First-principles data

SevenNet-0 (machine-learned potential) run on trigonal CrVHfN3 (P3m1, #156) finished: isotropic shear modulus μ (Hill approximation) = 34.42 GPa, Hill-averaged Young's modulus = 98.70 GPa, C11 = 429.2 GPa, C12 = 323.4 GPa, C13 = 183.0 GPa, C33 = 230.9 GPa
PET-OMat-S (machine-learned potential) run on KBaSb (P-62m) finished: isotropic shear modulus μ (Hill approximation) = 12.20 GPa, Hill-averaged Young's modulus = 30.80 GPa, C11 = 36.15 GPa, C12 = 15.32 GPa, C13 = 12.85 GPa, C33 = 40.24 GPa
SevenNet-0 (machine-learned potential) run on monoclinic MoCu3RuNi3 (Cm, #8) finished: isotropic shear modulus μ (Hill approximation) = 48.81 GPa, Hill-averaged Young's modulus = 135.4 GPa, ω_max(Γ) of the simulation cell = 295.5 cm⁻¹, configurational energy (Pmm2 ordering taken as zero) = -7.235 meV/atom, polycrystalline Poisson's ratio ν (Hill average) = 0.387, polycrystalline longitudinal sound velocity = 5.270 km s⁻¹
MACE-MPA-0 (machine-learned potential) run on monoclinic Sc8MnCu2 (C2/m, #12) finished: isotropic shear modulus μ (Hill approximation) = 28.70 GPa, Hill-averaged Young's modulus = 75.14 GPa, polycrystalline Poisson's ratio ν (Hill average) = 0.309, polycrystalline longitudinal sound velocity = 5.093 km s⁻¹, vt (polycrystal) = 2.679 km s⁻¹, Debye temperature ΘD from the average sound velocity = 326.1 K
PBEsol run on cubic Cd3PbTe4 (P-43m, #215) finished: isotropic shear modulus μ (Hill approximation) = 4.61 GPa, Hill-averaged Young's modulus = 13.27 GPa, C11 = 44.11 GPa, C12 = 33.19 GPa, C44 = 4.11 GPa
r²SCAN+D3(BJ) run on monoclinic GeTeS4 (P2/m, #10) finished: isotropic shear modulus μ (Hill approximation) = 19.30 GPa, Hill-averaged Young's modulus = 48.83 GPa, polycrystalline Poisson's ratio ν (Hill average) = 0.265
MACE-MPA-0 (machine-learned potential) run on monoclinic TiCoNi4Al8 (P2/m, #10) finished: isotropic shear modulus μ (Hill approximation) = 73.34 GPa, Hill-averaged Young's modulus = 186.6 GPa, polycrystalline Poisson's ratio ν (Hill average) = 0.272, polycrystalline longitudinal sound velocity = 7.008 km s⁻¹, vt (polycrystal) = 3.920 km s⁻¹, Debye temperature ΘD from the average sound velocity = 540.9 K
r2SCAN run on trigonal ordered AlP0.5Sb0.5 (P3m1, #156) finished: isotropic shear modulus μ (Hill approximation) = 38.79 GPa, Hill-averaged Young's modulus = 97.84 GPa, C11 = 124.1 GPa, C12 = 43.65 GPa, C13 = 32.62 GPa
PBEsol run on rhombohedral NbCoSi (R-3m, #166) finished: isotropic shear modulus μ (Hill approximation) = 76.00 GPa, Hill-averaged Young's modulus = 200.8 GPa, C11 = 283.7 GPa, C12 = 135.5 GPa, C13 = 141.2 GPa, C33 = 278.4 GPa
PET-MAD-S 1.6 (machine-learned potential) run on trigonal RbCaSbBr6 (P312, #149) finished: isotropic shear modulus μ (Hill approximation) = 4.27 GPa, Hill-averaged Young's modulus = 11.32 GPa, C11 = 23.33 GPa, C12 = 13.95 GPa, C13 = 8.09 GPa, C33 = 8.78 GPa
PBEsol run on tetragonal Sr2ZrO2Se2 (I4/mmm, #139) finished: isotropic shear modulus μ (Hill approximation) = 50.36 GPa, Hill-averaged Young's modulus = 124.5 GPa, C11 = 200.1 GPa, C12 = 78.80 GPa, C13 = 25.42 GPa
MACE-MPA-0 (machine-learned potential) run on hexagonal MgCdZnTe3 (P63mc, #186) finished: isotropic shear modulus μ (Hill approximation) = 14.31 GPa, Hill-averaged Young's modulus = 38.10 GPa, C11 = 57.88 GPa, C12 = 30.79 GPa, C13 = 22.93 GPa, C33 = 69.80 GPa
PBEsol run on rhombohedral MgBeMn2Te4 (R3m, #160) (remark: not the ground state) finished: isotropic shear modulus μ (Hill approximation) = 13.26 GPa, Hill-averaged Young's modulus = 36.05 GPa, C11 = 59.13 GPa, C12 = 29.80 GPa, C13 = 32.40 GPa, C33 = 81.70 GPa
r2SCAN run on hexagonal WNi7 (P-6m2, #187) finished: isotropic shear modulus μ (Hill approximation) = 93.64 GPa, Hill-averaged Young's modulus = 249.6 GPa, C11 = 396.4 GPa, C12 = 193.0 GPa, C13 = 156.1 GPa, C33 = 435.8 GPa
PET-OMAD-S (machine-learned potential) run on monoclinic ordered Hf0.75Zr0.25Ru (C2/m, #12) finished: isotropic shear modulus μ (Hill approximation) = 93.39 GPa, Hill-averaged Young's modulus = 241.3 GPa, ω_max(Γ) of the simulation cell = 226.8 cm⁻¹, configurational energy (Pmmm ordering taken as zero) = 0.041 meV/atom, polycrystalline Poisson's ratio ν (Hill average) = 0.292, polycrystalline longitudinal sound velocity = 4.963 km s⁻¹
PET-MAD-S 1.6 (machine-learned potential) run on orthorhombic BeZnPb2As4 (Ama2, #40) finished: isotropic shear modulus μ (Hill approximation) = 32.47 GPa, Hill-averaged Young's modulus = 81.71 GPa, ω_max(Γ) of the simulation cell = 524.2 cm⁻¹, configurational energy (I-42m ordering taken as zero) = 14.05 meV/atom, polycrystalline Poisson's ratio ν (Hill average) = 0.258, polycrystalline longitudinal sound velocity = 3.904 km s⁻¹
PET-OMat-S (machine-learned potential) run on hexagonal Nb4AgAlC2 (P-6m2, #187) finished: isotropic shear modulus μ (Hill approximation) = 75.08 GPa, Hill-averaged Young's modulus = 193.6 GPa, C11 = 267.8 GPa, C12 = 86.74 GPa, C13 = 109.3 GPa, C33 = 231.2 GPa
rev-vdW-DF2 run on trigonal Pb3SeTe2 (P-3m1, #164) finished: isotropic shear modulus μ (Hill approximation) = 26.25 GPa, Hill-averaged Young's modulus = 65.73 GPa, polycrystalline Poisson's ratio ν (Hill average) = 0.252
MACE-MPA-0 (machine-learned potential) run on Ca3NiVO6 (R-3c) finished: isotropic shear modulus μ (Hill approximation) = 59.34 GPa, Hill-averaged Young's modulus = 153.3 GPa, C11 = 210.6 GPa, C12 = 91.97 GPa, C13 = 55.64 GPa, C33 = 277.7 GPa
MACE-MPA-0 (machine-learned potential) run on VNi6Ge6 (P6/mmm) finished: isotropic shear modulus μ (Hill approximation) = 60.37 GPa, Hill-averaged Young's modulus = 159.6 GPa, C11 = 212.7 GPa, C12 = 96.82 GPa, C13 = 104.6 GPa, C33 = 334.7 GPa
SevenNet-0 (machine-learned potential) run on trigonal PtCu3Al6 (P3m1, #156) finished: isotropic shear modulus μ (Hill approximation) = 21.10 GPa, Hill-averaged Young's modulus = 59.70 GPa, C11 = 148.4 GPa, C12 = 104.7 GPa, C13 = 89.90 GPa, C33 = 187.0 GPa
r2SCAN run on tetragonal VCo2Pb (I4/mmm, #139), constrained to the VCo2Ge lattice (remark: doubtful) finished: isotropic shear modulus μ (Hill approximation) = 106.2 GPa, Hill-averaged Young's modulus = 291.2 GPa, polycrystalline Poisson's ratio ν (Hill average) = 0.371, polycrystalline longitudinal sound velocity = 6.242 km s⁻¹, vt (polycrystal) = 2.823 km s⁻¹, Debye temperature ΘD from the average sound velocity = 417.3 K
MACE-MPA-0+D3(BJ) (machine-learned potential) run on orthorhombic SrSn3Ti4O12 (Amm2, #38) finished: isotropic shear modulus μ (Hill approximation) = 37.09 GPa, Hill-averaged Young's modulus = 91.77 GPa, polycrystalline Poisson's ratio ν (Hill average) = 0.237, polycrystalline longitudinal sound velocity = 4.655 km s⁻¹, vt (polycrystal) = 2.733 km s⁻¹, Debye temperature ΘD from the average sound velocity = 375.8 K
MACE-MPA-0 (machine-learned potential) run on tetragonal Mn3Co4 (I4/mmm, #139) finished: isotropic shear modulus μ (Hill approximation) = 82.27 GPa, Hill-averaged Young's modulus = 208.7 GPa, C11 = 208.2 GPa, C12 = 116.5 GPa, C13 = 126.4 GPa, C33 = 196.4 GPa
PET-OMAD-S (machine-learned potential) run on monoclinic ordered Hf0.75Ti0.25RhSi (Cc, #9) finished: isotropic shear modulus μ (Hill approximation) = 85.97 GPa, Hill-averaged Young's modulus = 222.5 GPa, ω_max(Γ) of the simulation cell = 400.0 cm⁻¹, configurational energy (Pm ordering taken as zero) = 1.204 meV/atom, polycrystalline Poisson's ratio ν (Hill average) = 0.294, polycrystalline longitudinal sound velocity = 5.389 km s⁻¹
GAM run on Nb3MoRu2 (P4/mmm) finished: isotropic shear modulus μ (Hill approximation) = 100.2 GPa, Hill-averaged Young's modulus = 261.3 GPa, C11 = 335.8 GPa, C12 = 181.4 GPa, C13 = 150.1 GPa, C33 = 368.6 GPa
PET-OMat-S (machine-learned potential) run on MgGa2S2Se2 (P1) finished: isotropic shear modulus μ (Hill approximation) = 19.77 GPa, Hill-averaged Young's modulus = 49.91 GPa, polycrystalline Poisson's ratio ν (Hill average) = 0.262, polycrystalline longitudinal sound velocity = 4.064 km s⁻¹, vt (polycrystal) = 2.307 km s⁻¹, Debye temperature ΘD from the average sound velocity = 262.4 K
r2SCAN run on GdO2 (C2/m) finished: isotropic shear modulus μ (Hill approximation) = 58.47 GPa, Hill-averaged Young's modulus = 155.3 GPa, maximum site-projected spin moment = 6.916 Bohr magnetons, polycrystalline Poisson's ratio ν (Hill average) = 0.328, polycrystalline longitudinal sound velocity = 5.415 km s⁻¹, vt (polycrystal) = 2.740 km s⁻¹
SevenNet-0+D3(BJ) (machine-learned potential) run on orthorhombic Cd3Be2Se5 (Imm2, #44) finished: isotropic shear modulus μ (Hill approximation) = 19.06 GPa, Hill-averaged Young's modulus = 51.03 GPa, polycrystalline Poisson's ratio ν (Hill average) = 0.339, polycrystalline longitudinal sound velocity = 3.804 km s⁻¹, vt (polycrystal) = 1.878 km s⁻¹, Debye temperature ΘD from the average sound velocity = 220.6 K
PET-MAD-S 1.6 (machine-learned potential) run on tetragonal AgCd5 (I4/mcm, #140) (remark: doubtful: the cell is unstable against strain in DFT) finished: isotropic shear modulus μ (Hill approximation) = 9.71 GPa, Hill-averaged Young's modulus = 27.56 GPa, C11 = 61.34 GPa, C12 = 58.21 GPa, C13 = 43.23 GPa, C33 = 111.0 GPa
PET-OMat-S (machine-learned potential) run on Ag2HgSiSe3Te (Cm) finished: isotropic shear modulus μ (Hill approximation) = 14.20 GPa, Hill-averaged Young's modulus = 38.27 GPa, polycrystalline Poisson's ratio ν (Hill average) = 0.347, polycrystalline longitudinal sound velocity = 3.184 km s⁻¹, vt (polycrystal) = 1.541 km s⁻¹, Debye temperature ΘD from the average sound velocity = 169.7 K
PET-MAD-S 1.6 (machine-learned potential) run on rhombohedral ordered MgS0.25Se0.5Te0.25 (R3m, #160) finished: isotropic shear modulus μ (Hill approximation) = 17.70 GPa, Hill-averaged Young's modulus = 47.06 GPa, C11 = 74.15 GPa, C12 = 33.39 GPa, C13 = 29.23 GPa, C33 = 81.09 GPa